Computed values

Q: What does r²SCAN give for MgAgIn [F-43m]?
A: The density is 5.993 g/cm³, the mean distance to the nearest neighbour is 2.812 Å, the lattice constant a is 6.493 Å and the mean distance from the Ag site to its 8 nearest neighbours is 2.812 Å.

Q: What does r²SCAN give for ZrSnO4 [P2_1/c]?
A: The density is 6.064 g/cm³, the mean distance to the nearest neighbour is 2.067 Å, the lattice constant a is 5.809 Å, the lattice constant b is 4.812 Å, the lattice constant c is 5.786 Å and the β of the conventional cell is 112.0 °.

Task: estimate the r²SCAN result for ordered TaVW0.5Mo0.5 [P4mm].
Answer: density 13.17 g/cm³, mean distance to the nearest neighbour 2.685 Å, lattice constant a 3.140 Å, lattice constant c 9.512 Å and mean distance from the Mo site to its 14 nearest neighbours 2.899 Å

Q: What does r²SCAN give for BaAlGa2Si [I4mm]?
A: The density is 4.947 g/cm³, the mean distance to the nearest neighbour is 2.771 Å, the lattice constant a is 4.662 Å, the lattice constant c is 10.25 Å, the mean distance from Ga to its 4 nearest neighbours is 2.661 Å and the mean distance from Al to its 4 nearest neighbours is 2.641 Å.

Q: What does r²SCAN give for InBr2I [P6_3/mmc]?
A: The density is 3.487 g/cm³, the mean distance to the nearest neighbour is 2.876 Å, the lattice constant a is 5.087 Å, the lattice constant c is 17.07 Å and the mean distance from the In site to its 6 nearest neighbours is 3.315 Å.

Q: What does HSE06 give for LiICl2 [R-3m]?
A: The density is 2.178 g/cm³, the mean distance to the nearest neighbour is 2.300 Å, the lattice constant a is 7.539 Å, the lattice constant c is 9.514 Å and the mean distance from the Li site to its 14 nearest neighbours is 4.212 Å.

Q: What does r²SCAN give for CuGaBr4 [I-4]?
A: The density is 4.211 g/cm³, the mean distance to the nearest neighbour is 2.371 Å, the lattice constant c is 10.63 Å and the mean distance from the Ga site to its 4 nearest neighbours is 2.357 Å.

Task: estimate the r²SCAN result for CaLaIrIn [Amm2].
Answer: density 7.478 g/cm³, mean distance to the nearest neighbour 2.917 Å, lattice constant a 3.977 Å, lattice constant b 4.305 Å, lattice constant c 12.61 Å and mean distance from the In site to its 2 nearest neighbours 2.797 Å

Q: What does r²SCAN give for NaCl-type calcium telluride (biaxially strained by +1.5% in the (110) plane)?
A: The density is 4.183 g/cm³, the mean distance to the nearest neighbour is 3.204 Å, the shortest distance from Te to its first shell of neighbours is 3.204 Å, the longest distance from Te to its first shell of neighbours is 3.243 Å and the strain normal to the (110) plane is -0.924 %.
When unstrained CaTe (B1, Fm-3m) is measured, the density is 4.33 g/cm³.

Q: What does r²SCAN give for MgZn2S3 [P6_3mc]?
A: The density is 3.376 g/cm³, the mean distance to the nearest neighbour is 2.352 Å, the lattice constant a is 3.871 Å, the lattice constant c is 19.04 Å and the mean distance from the Mg site to its 4 nearest neighbours is 2.415 Å.

Q: What does r2SCAN+D3(BJ) give for Tl4O4ClFI2 [Fmm2]?
A: The density is 7.256 g/cm³, the mean distance to the nearest neighbour is 2.365 Å, the lattice constant a is 7.566 Å, the lattice constant b is 8.368 Å, the lattice constant c is 17.20 Å and the mean distance from Cl to its 2 nearest neighbours is 2.640 Å.

Q: What does r²SCAN give for KLa2TaS4O2 [P-1]?
A: The density is 4.758 g/cm³, the mean distance to the nearest neighbour is 2.346 Å, the lattice constant a is 5.971 Å, the lattice constant b is 6.717 Å, the lattice constant c is 6.913 Å and the mean distance from the K site to its 6 nearest neighbours is 3.079 Å.